First-principles data

Within HSE06, an adatom of Mo on free-standing monolayer MoS2 (2H) under 2% biaxial tension (remark: the same atoms are lower as another defect; the spin is unsure; such sites, shapes and spins missed their lab check) is found to have a net spin moment (charge 0) of 4 μB.

The reaction O-H* + MoO2Cl2 → O-MoO2Cl* + HCl on amorphous WO3 with 4.1 OH per nm² (a model of tungsten's native oxide) (1.46 nm² cell, gas at 10 Pa) was studied in transition-state theory on ωB97M-V//r2SCAN+rVV10 (remark: r2SCAN+rVV10 missed its lab check on sticking probabilities; a lower path may exist; one patch of a glass that a learned potential made; other bonds change too), where its Arrhenius activation energy of the reaction from the adsorbed state (250 °C) equals 0.52 eV, its log10 of the rate constant of the reaction from the adsorbed state in s⁻¹ (250 °C) equals 7.0, its log10 of the reverse rate constant in s⁻¹ (250 °C) equals 10.7 and its log10 of the reaction probability per collision (250 °C) equals -3.1.

A defect pair of a Fe dopant on a Ga site and a Ga vacancy (Fe(Ga)–V(Ga)) in gallium nitride (charge -2, spin 3, about C1 symmetry, nucleus: N with 1 Fe at 1.84 Å and 2 Ga at 1.86 to 1.87 Å, 1.84 Å from the atom with the most spin) was studied in HSE06, where its principal ¹⁴N hyperfine value (smallest in size) equals 3.85 MHz, its principal ¹⁴N hyperfine value (middle in size) equals 5.66 MHz, its principal ¹⁴N hyperfine value (largest in size) equals 8.38 MHz and its core-polarization part of the isotropic ¹⁴N hyperfine coupling equals -2.79 MHz.

Within r2SCAN, a single Hf vacancy at the (0001) deformation fault (I2) in hafnium in P63/mmc is found to have a relaxation volume (far from the fault) of -8.2 Å³.

Within optB88-vdW//rev-vdW-DF2, Zn3Ru in I4/mmm (remark: not checked against measurements) is found to have a harmonic enthalpy of formation at 298 K of -0.131 eV/atom.

A gain peak (mostly the N-H stretch of NH2 bonded to Hf and Si) in the infrared difference spectrum (after less before, reacting groups only, field normal to the surface, 20 cm-1 line width) of the step N-H* + HfCl4 → N-HfCl3* + HCl on SiO2(101) (α-cristobalite, 4.9 NH2/nm²) (1.6 nm² cell) was studied in r2SCAN+rVV10 (remark: such values missed their lab check in r2SCAN+rVV10; one of several forms of this termination; the product may have lower forms), where its harmonic wavenumber equals 3520 cm-1.

Within r2SCAN ΔSCF on r2SCAN+rVV10 geometries, a C atom (bonded to 3 H and C; one of 4 alike) of intact adsorbed SiH3(NiPr2) on bare RuAl(110) surface (coverage 1.00 per nm²) (remark: not checked against measurements; at best metastable, as a reacted form is lower) is found to have an initial-state part of the C 1s shift (relative to C bonded to 3 H and C in gaseous SiH3(NiPr2), after adding the adsorbate-free surface's work function) of 1.02 eV.

A surface Rh atom (bonded to 9 Rh, and to 2 C of the adsorbate; 0.2 Å above the adsorbate-free surface's top heavy atom) beside intact adsorbed hexafluoroacetylacetone (enol) on adsorbate-free Rh (111) facet (coverage 1.01 per nm²) was studied in r2SCAN on r2SCAN+rVV10 geometries, where its Bader charge of Rh (ground state) equals 0.06 e and its Bader charge of Rh (with the core hole, counting its charge) equals -0.06 e.